Computed values

With LDA, we obtain for Al$_3$P$_2$As(1 0 0) in Imm2, No. 44 (7.8 Å thick) a surface energy per unit area of 1.0 J/m2.

Calculations on Li$_2$Mg(1 0 0) in Cmcm, No. 63 (7.3 Å thick) with GGA-PBEsol (remark: doubtful: it includes the strain energy of another functional's geometry) yield a surface energy per unit area of 0.6 J/m2.

Calculations on sodium bismuth sulfide(11$\bar{2}$0) in R$\bar{3}$m, No. 166 (12.0 Å thick) with PBE+D3(BJ) (remark: doubtful: it includes the strain energy of another functional's geometry) yield a surface energy per unit area of 0.7 J/m2.

With GGA-PBEsol, we obtain for GaAlS$_3$(0 1 0) in Cc, No. 9 (6.4 Å thick) a surface energy per unit area of 0.4 J/m2.